Relaxed structures from a DFT study of interstitial H near the interface of SiO2 on Si0.75Ge0.25(110) strained to Si

They can include metastable forms and reference structures, such as a clean host or a free molecule. Learned potentials proposed many of the starting structures, and made any amorphous part.

A periodic cell (Ge24H7O73Si128, charge -1), relaxed in HSE06:
232
Lattice="10.8886 0 0 0 11.5491 0 -0.1192 0.8476 31.2664" pbc="T T T"
Si 1.502 0.316 0.642
Si 1.51 4.086 0.555
Si 7.968 6.075 0.647
Si 7.938 2.161 0.655
Si 2.861 6.032 0.686
Si 1.466 7.897 0.665
Si 2.732 9.876 0.726
Si 2.905 2.198 0.792
Si 8.069 9.936 0.812
Si 6.631 0.218 0.867
Si 6.687 4.132 0.855
Si 6.712 8.031 0.853
Si 0.005 0.299 2.515
Si 9.498 2.198 2.469
Si 0.02 4.116 2.461
Si 9.497 6.018 2.473
Ge 0.016 7.946 2.579
Si 9.541 9.922 2.621
Si 4.026 6.042 2.718
Si 3.992 9.901 2.709
Si 5.35 0.243 2.795
Si 4.052 2.176 2.8
Ge 5.405 4.121 2.826
Ge 5.395 7.989 2.802
Si 1.236 0.265 4.547
Si 8.163 2.188 4.471
Si 1.285 4.156 4.491
Si 8.206 6.038 4.499
Si 6.788 0.285 4.624
Si 2.668 6.041 4.607
Si 1.3 7.937 4.617
Ge 2.645 9.897 4.646
Ge 8.188 9.899 4.604
Ge 2.613 2.194 4.653
Si 6.863 4.125 4.67
Si 6.829 7.938 4.674
Si 10.853 0.238 6.512
Ge 9.468 2.163 6.483
Ge -0.017 4.146 6.495
Si 4.083 6.037 6.503
Si 9.499 6.084 6.468
Si 5.463 0.25 6.564
Ge 4.081 2.202 6.595
Si 5.474 4.141 6.559
Si -0.023 7.975 6.553
Si 5.436 7.965 6.566
Si 4.087 9.892 6.565
Si 9.515 9.883 6.582
Ge 8.127 6.059 8.425
Ge 1.349 0.26 8.471
Si 6.795 0.259 8.492
Si 2.706 2.215 8.533
Si 8.123 2.185 8.466
Si 1.34 4.099 8.478
Si 6.776 4.099 8.494
Ge 2.721 6.045 8.472
Si 1.342 7.993 8.476
Si 6.75 8.003 8.515
Si 2.746 9.867 8.499
Si 8.149 9.893 8.495
Si 9.485 2.183 10.386
Si -0.009 4.074 10.401
Si 4.082 6.084 10.426
Ge 9.551 6.055 10.399
Si 0.023 8.016 10.427
Si 9.515 9.893 10.41
Si -0.04 11.818 10.431
Ge 5.412 11.808 10.447
Si 4.018 2.196 10.463
Ge 5.421 4.121 10.46
Si 5.437 7.983 10.464
Si 4.039 9.856 10.466
Si 8.138 2.189 12.318
Si 1.325 4.092 12.336
Ge 2.674 6.059 12.343
Si 1.345 11.807 12.342
Si 2.686 2.183 12.385
Si 6.79 4.091 12.412
Ge 8.158 6.042 12.395
Si 1.315 8.024 12.397
Si 6.755 7.973 12.411
Si 2.708 9.909 12.406
Ge 8.162 9.89 12.383
Si 6.781 11.831 12.407
Ge 9.535 2.229 14.245
Si 4.072 2.162 14.29
Si 5.439 4.063 14.333
Si 0.024 4.163 14.281
Ge 4.106 6.049 14.314
Si 9.528 6.054 14.341
Si -0.024 7.964 14.337
Si 5.405 8.025 14.332
Ge 0.019 11.782 14.333
Si 5.425 11.812 14.328
Si 4.023 9.916 14.377
Si 9.5 9.855 14.364
Si 1.472 4.097 16.14
Si 2.785 2.162 16.241
Ge 8.196 2.236 16.248
Si 6.797 4.168 16.233
Ge 7.992 6.237 16.162
Si 8.11 9.963 16.248
Si 6.78 11.863 16.249
Si 2.735 6.037 16.254
Ge 1.312 7.98 16.344
Si 1.357 11.843 16.323
Si 6.449 8.336 16.409
Si 2.719 9.925 16.366
H 5.403 9.621 16.47
Si 0.177 4.212 18.04
Si 9.487 5.939 17.964
Si 9.672 2.339 18.145
Si 4.141 2.176 18.176
Si 5.469 4.103 18.176
Si 4.039 5.963 18.195
Si 10.657 7.958 18.219
Si 9.433 9.975 18.156
Si -0.029 11.829 18.25
Si 5.464 11.782 18.189
Si 5.27 7.918 18.417
Si 4.012 9.962 18.369
H 3.212 2.198 19.345
O 8.603 5.499 19.3
O 8.657 2.753 19.382
O 0.998 4.347 19.486
O 8.537 10.111 19.543
O 6.425 11.717 19.534
O 6.398 4.087 19.551
O 3.115 5.903 19.555
O 0.857 11.628 19.626
O 3.124 10.308 19.747
Si 7.974 4.133 19.889
O 6.06 7.612 19.855
Si 1.893 5.323 20.415
Si 7.427 10.848 20.442
Si 0.287 7.926 20.49
Si 1.769 10.667 20.557
O 1.045 6.57 20.991
O 1.062 9.272 20.961
H 9.863 7.945 21.165
Si 6.1 8.186 21.347
O 6.673 9.695 21.294
O 8.264 4.164 21.459
O 8.077 11.88 21.509
O 2.453 4.495 21.679
O 4.625 8.259 22.03
O 1.941 11.452 21.959
O 6.956 7.218 22.347
O 3.072 2.094 22.6
O 4.923 3.969 22.561
Si 3.329 3.682 22.729
Si 8.707 4.609 22.917
Si 7.687 0.829 22.989
O 6.597 2.012 22.99
O 9.171 6.166 23.028
Si 2.057 0.97 23.155
O 9.936 3.716 23.44
Si 8.089 7.274 23.511
O 0.682 1.685 23.632
Si 6.068 3.414 23.574
Si 4.445 8.357 23.628
O 8.41 8.865 23.685
O 9.01 1.274 23.776
O 7.346 4.382 23.79
O 7.004 11.166 23.779
O 3.2 9.29 24.008
Si 10.187 2.292 24.166
O 4.112 6.882 24.228
O 2.928 4.058 24.266
O 5.813 8.938 24.286
Si 7.224 9.724 24.419
O 2.651 11.783 24.478
H 0.406 9.178 24.733
O 0.786 10.041 24.892
O 5.337 3.272 25.025
Si 2.382 10.273 24.994
O 7.827 6.848 25.073
Si 3.896 3.801 25.544
O 10.108 2.54 25.776
Si 3.606 6.698 25.755
O 2.003 6.95 25.867
O 7.599 9.957 25.973
O 10.292 7.144 26.143
O 4.007 5.231 26.302
Si 8.811 6.474 26.301
O 9.063 4.881 26.353
H 6.631 0.721 26.496
O 3.268 2.689 26.517
O 2.889 10.041 26.522
O 4.358 7.838 26.602
Si 0.806 7.038 26.945
Si 9.467 3.439 26.956
Si 6.77 10.905 27.003
O 5.33 10.251 27.226
Si 4.079 9.27 27.3
O 8.143 2.8 27.648
O 8.143 7.039 27.656
O 1.399 1.31 27.813
Si 2.668 2.291 27.947
O 0.883 5.776 27.921
O 1.007 8.314 27.899
O 10.497 3.59 28.197
O 7.504 10.916 28.44
O 9.892 12.041 28.574
O 2.189 3.64 28.707
O 9.693 9.446 28.731
O 3.767 1.508 28.842
Si 0.805 4.463 28.828
O 7.394 4.955 28.942
O 3.858 8.876 28.858
Si 7.47 3.36 29.012
Si 7.431 6.551 29.012
Si 0.565 12.128 28.981
O 5.949 2.852 29.103
O 5.923 7.138 29.096
Si 0.366 9.192 29.072
O 1.129 10.618 29.143
Si 8.947 10.833 29.104
Si 4.811 2.078 29.932
Si 4.769 7.982 29.861
O 8.321 2.922 30.331
O 8.317 6.981 30.309
O 0.688 1.328 30.41
O 0.563 4.844 30.38
O 0.489 8.523 30.533
O 3.786 6.978 30.665
O 8.849 10.917 30.707
O 5.519 0.919 30.802
O 3.994 3.056 30.924
O 5.52 8.992 30.869
H 3.558 10.743 30.855
H 5.596 5.021 31.002

A periodic cell (Ge24H7O73Si128, charge +1), relaxed in HSE06:
232
Lattice="10.8886 0 0 0 11.5491 0 -0.1192 0.8476 31.2664" pbc="T T T"
Si 1.478 0.304 0.628
Si 1.497 4.092 0.558
Si 7.953 6.081 0.638
Si 7.911 2.162 0.672
Si 2.854 6.029 0.677
Si 1.46 7.892 0.651
Si 2.72 9.871 0.705
Si 2.866 2.191 0.8
Si 6.692 8.031 0.844
Si 8.051 9.931 0.796
Si 6.614 0.214 0.859
Si 6.672 4.137 0.852
Si 10.878 0.283 2.503
Si 9.493 2.188 2.464
Si 0.007 4.109 2.456
Si 9.487 6.01 2.46
Ge 0.007 7.934 2.564
Si 9.53 9.907 2.601
Si 4.022 6.033 2.708
Si 3.982 9.887 2.686
Si 5.334 0.228 2.783
Si 4.042 2.164 2.793
Ge 5.392 4.11 2.82
Ge 5.385 7.979 2.797
Si 1.233 0.245 4.526
Si 8.158 2.17 4.458
Si 1.285 4.139 4.477
Si 8.2 6.019 4.481
Si 6.788 0.265 4.598
Ge 2.605 2.175 4.641
Si 2.664 6.024 4.593
Si 1.297 7.918 4.596
Ge 2.638 9.877 4.619
Ge 8.184 9.879 4.583
Si 6.861 4.106 4.654
Si 6.829 7.919 4.66
Si 9.505 6.056 6.44
Si 5.464 0.224 6.532
Si 10.854 0.211 6.488
Ge 9.475 2.137 6.461
Ge -0.015 4.119 6.479
Si 5.475 4.112 6.541
Si 4.09 6.01 6.481
Si -0.022 7.946 6.531
Si 5.439 7.937 6.549
Si 4.093 9.865 6.525
Ge 4.085 2.175 6.572
Si 9.521 9.855 6.552
Ge 1.362 0.228 8.437
Si 8.138 2.151 8.444
Ge 2.73 6.008 8.448
Ge 8.134 6.019 8.391
Si 1.352 7.953 8.446
Si 2.749 9.831 8.448
Si 6.814 11.774 8.444
Si 2.716 2.182 8.512
Si 1.351 4.065 8.456
Si 6.789 4.06 8.467
Si 6.763 7.963 8.493
Si 8.159 9.854 8.462
Si 9.511 2.144 10.361
Si 4.038 2.157 10.436
Si 0.013 4.035 10.385
Ge 5.443 4.077 10.435
Si 4.097 6.03 10.399
Ge 9.566 6.008 10.356
Si 5.449 7.931 10.442
Si 0.035 7.965 10.397
Si 4.062 9.806 10.392
Si 9.541 9.851 10.363
Si -0.017 11.776 10.398
Ge 5.42 11.765 10.381
Si 8.157 2.148 12.288
Si 1.342 4.025 12.329
Ge 2.704 5.994 12.326
Ge 8.176 5.999 12.35
Si 2.72 9.834 12.306
Ge 8.193 9.84 12.329
Si 1.381 11.756 12.3
Si 6.82 11.785 12.313
Si 2.718 2.131 12.367
Si 6.808 4.049 12.391
Si 1.34 7.949 12.359
Si 6.779 7.932 12.386
Ge 9.525 2.125 14.236
Si 4.058 9.842 14.231
Si 5.417 11.758 14.189
Si 4.088 2.128 14.287
Si 5.462 4.021 14.315
Si 0.042 4.067 14.286
Ge 4.127 6.018 14.31
Si 9.6 5.989 14.255
Si 0.043 7.908 14.326
Si 5.476 7.972 14.344
Si 9.57 9.793 14.277
Ge 0.069 11.723 14.292
Si 6.855 11.617 16.009
Si 1.494 4.069 16.147
Ge 8.185 5.933 16.152
Si 8.225 9.771 16.182
Si 2.751 9.903 16.198
Si 2.813 2.132 16.25
Ge 8.198 2.079 16.305
Si 6.78 4.001 16.251
Si 2.76 6.012 16.252
Si 6.834 7.888 16.289
Si 1.388 11.821 16.286
Ge 1.324 7.953 16.388
H 5.69 10.96 17.074
Si 4.476 9.952 17.782
Si 0.232 4.234 18.07
Si 9.557 5.959 18.068
Si 9.729 2.325 18.177
Si 5.499 4.027 18.224
Si 4.107 5.934 18.162
Si 9.408 10.036 18.175
Si 0.049 11.827 18.246
Si 3.966 2.234 18.316
Si 5.469 7.851 18.257
Si 10.674 8.027 18.327
H 2.889 2.683 19.245
O 8.603 5.483 19.326
Si 4.539 11.703 19.316
O 8.687 2.731 19.38
O 8.306 10.318 19.367
O 1.048 4.464 19.493
O 3.24 5.928 19.548
O 1.053 11.679 19.536
O 6.432 4.043 19.582
O 6.119 7.696 19.765
O 6.077 11.706 19.834
Si 8.009 4.1 19.929
Si 1.996 5.396 20.427
Si 0.644 8.149 20.517
Si 7.316 10.892 20.501
O 3.484 11.337 20.495
O 1.735 9.364 20.616
Si 1.915 10.97 20.709
O 1.236 6.71 20.98
Si 6.12 8.156 21.322
O 6.747 9.64 21.333
H 10.404 8.475 21.415
O 8.335 4.109 21.478
O 8.069 11.912 21.491
O 2.485 4.523 21.674
O 4.632 8.221 21.964
O 1.443 11.541 22.13
O 6.964 7.169 22.296
O 4.899 3.883 22.532
O 2.955 2.07 22.556
Si 3.303 3.643 22.73
Si 8.691 4.626 22.946
Si 7.718 0.838 23.004
O 6.647 2.031 23.015
O 9.175 6.179 22.982
Si 1.94 1.03 23.274
Si 8.084 7.268 23.49
Si 6.053 3.413 23.578
O 9.88 3.748 23.553
Si 4.43 8.349 23.575
O 8.395 8.859 23.64
O 7.285 4.448 23.746
O 9.068 1.25 23.752
O 7.018 11.165 23.753
O 0.709 1.844 23.889
O 3.198 9.312 23.924
O 4.081 6.887 24.189
O 5.807 8.927 24.21
Si 10.135 2.329 24.281
O 2.923 4.024 24.259
Si 7.213 9.714 24.389
O 2.651 11.771 24.478
O 0.78 10.037 24.83
H 0.354 9.186 24.93
O 5.328 3.268 25.023
O 7.832 6.847 25.049
Si 2.373 10.248 24.963
Si 3.886 3.793 25.551
Si 3.598 6.703 25.731
O 9.979 2.514 25.872
O 1.997 6.956 25.857
O 7.574 9.929 25.944
O 10.284 7.146 26.132
O 4.001 5.236 26.274
Si 8.797 6.489 26.303
O 9.022 4.894 26.38
O 3.257 2.692 26.528
O 2.87 9.987 26.482
H 6.66 12.26 26.473
O 4.378 7.833 26.565
Si 0.799 7.028 26.939
Si 9.39 3.461 27.028
Si 6.761 10.892 26.98
O 5.303 10.27 27.178
Si 4.077 9.257 27.272
O 8.122 7.065 27.646
O 8.062 2.819 27.688
O 1.369 1.309 27.801
O 0.866 5.756 27.898
O 0.999 8.303 27.892
Si 2.639 2.288 27.952
O 10.434 3.608 28.254
O 7.484 10.876 28.421
O 9.866 12.029 28.561
O 2.149 3.631 28.713
O 9.683 9.432 28.719
Si 0.774 4.467 28.839
O 3.853 8.875 28.831
O 3.733 1.504 28.851
O 7.381 4.983 28.969
Si 7.421 6.579 29.01
Si 0.538 12.12 28.968
O 5.885 2.904 29.132
Si 7.411 3.389 29.05
O 5.913 7.159 29.092
Si 0.355 9.185 29.063
O 1.112 10.614 29.13
Si 8.928 10.815 29.089
Si 4.771 2.083 29.941
Si 4.75 7.989 29.852
O 8.277 2.927 30.348
O 8.309 7.011 30.306
O 0.661 1.318 30.402
O 0.551 4.871 30.387
O 0.481 8.516 30.525
O 3.766 6.979 30.65
O 8.826 10.903 30.692
O 5.504 0.926 30.795
H 3.546 10.744 30.834
O 3.955 3.05 30.941
O 5.486 8.996 30.876
H 5.569 5.016 31.01

A periodic cell (Ge24H6O73Si128), relaxed in r2SCAN:
231
Lattice="10.8886 0 0 0 11.5491 0 -0.1192 0.8476 31.2664" pbc="T T T"
Si 1.474 0.311 0.613
Si 1.498 4.099 0.556
Si 7.954 6.08 0.63
Si 1.457 7.893 0.642
Si 7.912 2.156 0.652
Si 2.856 6.032 0.681
Si 2.718 9.875 0.689
Si 6.616 0.207 0.843
Si 2.868 2.195 0.786
Si 6.671 4.134 0.84
Si 6.694 8.032 0.836
Si 8.061 9.928 0.794
Si -0.009 0.281 2.498
Si 9.489 2.184 2.456
Si 0.008 4.105 2.456
Si 9.486 6.008 2.458
Ge 0.008 7.933 2.558
Si 9.529 9.903 2.608
Si 4.025 6.032 2.71
Si 3.981 9.885 2.675
Si 5.338 0.227 2.772
Si 4.037 2.162 2.787
Ge 5.393 4.105 2.811
Ge 5.389 7.979 2.79
Si 1.234 0.241 4.528
Si 8.159 2.165 4.462
Si 1.283 4.13 4.485
Si 8.198 6.014 4.485
Si 6.784 0.26 4.6
Ge 2.609 2.169 4.644
Si 2.663 6.018 4.597
Si 1.295 7.914 4.596
Ge 2.638 9.872 4.612
Ge 8.183 9.874 4.59
Si 6.854 4.099 4.653
Si 6.824 7.916 4.661
Si 5.46 0.217 6.539
Si 10.853 0.206 6.496
Ge 9.469 2.131 6.474
Ge -0.016 4.109 6.49
Si 5.47 4.103 6.549
Si 4.082 6.001 6.495
Si 9.5 6.045 6.453
Si -0.024 7.937 6.537
Si 4.085 9.858 6.526
Ge 4.079 2.167 6.583
Si 5.435 7.929 6.555
Si 9.516 9.848 6.563
Ge 8.13 6.006 8.408
Si 8.132 2.141 8.462
Si 2.715 2.172 8.528
Si 1.344 4.054 8.473
Si 6.78 4.051 8.483
Ge 2.726 5.997 8.466
Si 1.346 7.941 8.46
Si 6.756 7.949 8.505
Si 2.743 9.823 8.454
Si 8.152 9.844 8.477
Ge 1.355 11.77 8.452
Si 6.801 11.764 8.463
Si 9.499 2.132 10.39
Si 0.004 4.021 10.406
Si 4.083 6.014 10.426
Ge 9.553 5.993 10.379
Si 0.022 7.948 10.412
Si 4.054 9.8 10.401
Si 9.532 9.84 10.384
Si -0.024 11.766 10.415
Ge 5.422 11.753 10.412
Si 4.037 2.143 10.459
Ge 5.441 4.067 10.46
Si 5.44 7.918 10.458
Si 8.153 2.13 12.33
Si 2.7 9.815 12.309
Si 1.366 11.745 12.326
Si 2.716 2.112 12.395
Si 1.324 3.997 12.362
Si 6.806 4.037 12.422
Ge 2.683 5.973 12.354
Ge 8.173 5.992 12.381
Si 1.323 7.931 12.379
Si 6.774 7.926 12.403
Ge 8.189 9.835 12.352
Si 6.805 11.772 12.357
Si 4.032 9.836 14.228
Si 5.427 11.722 14.246
Si 4.09 2.095 14.318
Ge 9.461 2.09 14.327
Si 0.01 4.029 14.32
Si 5.449 4.005 14.345
Ge 4.121 6.008 14.327
Si 9.612 5.978 14.283
Si 9.552 9.794 14.313
Ge 0.056 11.719 14.324
Si 0.042 7.919 14.363
Si 5.466 7.964 14.358
Si 1.489 4.077 16.164
Ge 8.183 5.881 16.161
Si 8.167 9.774 16.184
Si 2.809 2.144 16.287
Si 6.767 3.957 16.286
Si 2.752 6.026 16.268
Si 6.853 7.836 16.293
Si 2.835 9.946 16.255
Si 6.559 11.445 16.271
Si 1.398 11.817 16.308
Ge 8.065 1.94 16.373
Ge 1.366 8.004 16.415
Si 4.789 10.197 17.607
Si 0.209 4.221 18.076
Si 9.557 5.962 18.074
Si 9.679 2.309 18.179
Si 4.107 6.033 18.176
Si 5.476 7.965 18.227
Si 9.376 10.037 18.167
Si 5.475 4.098 18.252
Si 10.667 8.037 18.326
Si 0.03 11.821 18.255
Si 3.951 2.292 18.367
H 2.858 2.732 19.285
Si 4.586 11.746 19.296
O 8.671 2.746 19.412
O 8.614 5.508 19.357
O 8.273 10.341 19.368
O 1.026 4.458 19.508
O 3.198 5.994 19.547
O 6.42 4.095 19.613
O 1.03 11.658 19.553
O 6.131 7.756 19.749
Si 8.001 4.125 19.946
O 6.085 11.812 19.95
Si 1.975 5.411 20.421
O 3.501 11.294 20.435
Si 0.618 8.145 20.52
Si 7.32 10.933 20.525
O 1.73 9.341 20.65
Si 1.938 10.948 20.689
O 1.188 6.697 21.013
Si 6.121 8.196 21.305
H 10.373 8.484 21.413
O 6.747 9.681 21.369
O 8.324 4.128 21.503
O 8.132 11.909 21.526
O 2.505 4.535 21.66
O 4.63 8.245 21.957
O 1.505 11.537 22.126
O 6.96 7.197 22.289
O 4.929 3.927 22.539
O 3.012 2.081 22.558
Si 3.331 3.666 22.715
Si 7.747 0.861 23.018
O 6.667 2.052 23.01
Si 8.709 4.648 22.96
O 9.183 6.207 22.995
Si 1.983 1.04 23.259
Si 8.079 7.294 23.482
Si 6.076 3.433 23.584
O 9.919 3.783 23.556
Si 4.428 8.367 23.565
O 8.393 8.885 23.65
O 9.085 1.288 23.785
O 7.317 4.456 23.79
O 7.034 11.204 23.791
O 0.744 1.862 23.861
O 3.177 9.306 23.93
O 2.933 4.044 24.248
O 4.104 6.894 24.182
O 5.792 8.966 24.218
Si 10.178 2.358 24.275
Si 7.209 9.738 24.399
O 2.671 11.787 24.489
O 0.768 10.073 24.843
H 0.342 9.214 24.857
O 5.336 3.276 25.027
O 7.812 6.87 25.045
Si 2.368 10.264 24.962
Si 3.889 3.805 25.542
Si 3.605 6.713 25.72
O 2 6.971 25.831
O 10.044 2.547 25.874
O 7.564 9.926 25.965
O 10.279 7.171 26.11
O 3.999 5.247 26.277
Si 8.792 6.509 26.288
O 9.03 4.913 26.372
O 3.254 2.702 26.52
O 2.857 10.001 26.488
H 6.661 12.264 26.498
O 4.377 7.845 26.565
Si 0.8 7.041 26.912
Si 9.404 3.477 27.018
Si 6.753 10.893 27
O 5.289 10.282 27.203
Si 4.062 9.265 27.277
O 8.124 7.081 27.639
O 8.069 2.822 27.656
O 1.354 1.325 27.779
Si 2.631 2.296 27.941
O 0.863 5.758 27.865
O 1.009 8.308 27.878
O 10.422 3.62 28.27
O 7.469 10.872 28.449
O 9.852 12.037 28.545
O 2.147 3.639 28.713
O 9.682 9.433 28.7
O 3.717 1.497 28.843
Si 0.772 4.483 28.832
O 3.828 8.873 28.835
O 7.375 4.983 28.944
Si 7.409 3.385 29.021
Si 7.419 6.582 28.997
Si 0.358 9.189 29.047
Si 0.527 12.133 28.951
O 5.881 2.893 29.098
O 5.909 7.165 29.08
O 1.108 10.625 29.112
Si 8.928 10.814 29.089
Si 4.744 7.992 29.847
Si 4.77 2.076 29.923
O 8.274 2.918 30.321
O 8.312 7.011 30.294
O 0.652 1.335 30.384
O 0.551 4.903 30.378
O 0.481 8.514 30.509
O 3.771 6.972 30.649
O 8.861 10.899 30.697
O 5.507 0.915 30.772
H 3.537 10.745 30.81
O 3.964 3.051 30.927
O 5.484 9.006 30.865
H 5.573 5.017 30.992
